{"compound": "Ag2ZnSiO4", "space_group": "Pc", "method": "HSE06", "calculated bandgap energy [eV]": 2.2}